DFT results

compound; case; method; remark; energy to form the defect with electrons exchanged at the electrode Fermi level and atoms with dhcp lanthanum and hcp titanium [eV]
La_Ti in a stack of (010)-oriented m-HfO₂ between (001)-oriented TiN electrodes with an O excess of 7.5 nm⁻²; in the electrode's outer plane at interface 1, at a site bonded to 5 N + 1 O, 9.4×10¹³ per cm²; DFT-HSE06; "one site in one model; a hybrid's energy for a metal is a doubtful reference; not checked against measurements"; 0.13